Computed values

crystal, space group, functional, remark, mean altermagnetic splitting in HSE06 [eV]
FMnO3Ta, No. 7, a study of an altermagnet's splitting in HSE06 (with r²SCAN+U's k-mesh correction), from a coarse k-mesh, 0.063
Cu3O4Rb, No. 123, a study of an altermagnet's splitting in HSE06 (with r²SCAN's k-mesh correction), -, 0.098
stannite copper manganese tin sulfide, No. 121, a test of r²SCAN's magnetic order (no splitting calculated), -, 0.000
Cu2Na2O11Si4, No. 2, a test of r²SCAN's magnetic order (no splitting calculated), -, 0.000
FeHO4V, No. 14, a test of r²SCAN+U's magnetic order (no splitting calculated), -, 0.000
K4AlCr2F12, P42/mmc, a test of r²SCAN+U's magnetic order (no splitting calculated), -, 0.000
MnFe4F15, C2, a test of r²SCAN+U's magnetic order (no splitting calculated), -, 0.000
VOBr2 (vanadium oxydibromide), No. 15, a test of r²SCAN+U+rVV10's magnetic order (no splitting calculated), -, 0.000
Pb2NiWO6 (lead nickel tungstate), No. 225, a test of r²SCAN+U's magnetic order (no splitting calculated), -, 0.000
Fe3V2WO12, Cc, a study of an altermagnet's splitting in HSE06 (with r²SCAN+U's k-mesh correction), from a coarse k-mesh, 0.061
Br4F2Rb2Ta, No. 12, a test of r²SCAN+rVV10's magnetic order (no splitting calculated), -, 0.000
AgF2 (silver(II) fluoride), No. 64, a study of an altermagnet's splitting in HSE06 (with r²SCAN+rVV10's k-mesh correction), -, 0.055
Ba2Cu2HgLa2O10Si, No. 42, a study of an altermagnet's splitting in HSE06 (with r²SCAN's k-mesh correction), from a coarse k-mesh, 0.188
Cl6FeMn2, No. 58, a study of an altermagnet's splitting in HSE06 (with r²SCAN+rVV10's k-mesh correction), from a coarse k-mesh, 0.097
Li2Mn2OSe2, No. 139, a study of an altermagnet's splitting in HSE06 (with r²SCAN's k-mesh correction), -, 0.463
Cl4NOs, No. 36, a test of r²SCAN's magnetic order (no splitting calculated), -, 0.000